Simulation summary

Calculations on AB-type thermal TiSi$_2$ ALD with Ti(C$_6$H$_6$)$_2$ (A) and SiH$_2$I$_2$ (B) on Si-terminated C49-TiSi$_2$(021) (lattice constants a < c < b) (doses: 10 Pa for 2 s then 100 Pa for 10 s, with 5 s purges) with a mean-field microkinetic model on r2SCAN+rVV10//rev-vdW-DF2 (worse than guessing on published processes) (remark: this model missed its lab check; growth from the precursor alone may be false; the model has no sink for the precursor's carbon, so any that stays limits growth; some by-products' volatility is assumed; no growth of TiSi2, with solid SiC favoured; that may be false, as this functional puts deposition too far uphill; the lack of growth may be false, as a ligand can't leave in the model) yield a net areal density of Si atoms added per cycle at 100 °C of 0.00 atoms/nm² and a net areal density of Ti atoms added per cycle at 100 °C of 0.00 atoms/nm². With a mean-field microkinetic model on rev-vdW-DF2 (worse than guessing on published processes), we obtain for thermal ALD of ZrSi2 on Si-terminated ZrSi2(021) (axes c < a < b) from Zr(CH3O)(MeCp)2(CH3), then SiH4 (doses: 10 Pa for 2 s then 100 Pa for 10 s, with 5 s purges) (remark: this model missed its lab check; the model has no sink for the precursor's carbon, so any that stays limits growth; no growth of ZrSi2, with solid SiC favoured; that may be false, as this functional puts deposition too far uphill) a net areal density of Si atoms added per cycle at 100 °C of 0.00 atoms/nm², a net areal density of Zr atoms added per cycle at 100 °C of 0.00 atoms/nm², a net areal density of Si atoms added per cycle at 200 °C of 0.00 atoms/nm², a net areal density of Zr atoms added per cycle at 200 °C of 0.00 atoms/nm², a net areal density of Si atoms added per cycle at 300 °C of 0.00 atoms/nm² and a net areal density of Zr atoms added per cycle at 300 °C of 0.00 atoms/nm². Calculations on thermal ALD of TaSi2 on Si-terminated TaSi2(10-12) from TaI5, then SiH2Cl2 (doses: 10 Pa for 2 s then 100 Pa for 10 s, with 5 s purges) with a mean-field microkinetic model on RPBE//rev-vdW-DF2 (worse than guessing on published processes) (remark: this model missed its lab check; growth from the precursor alone may be false; some by-products' volatility is assumed; no growth of TaSi2; that may be false, as this functional puts deposition too far uphill; not yet steady) yield a net areal density of Si atoms added per cycle at 200 °C of 0.00 atoms/nm² and a net areal density of Ta atoms added per cycle at 200 °C of 0.00 atoms/nm².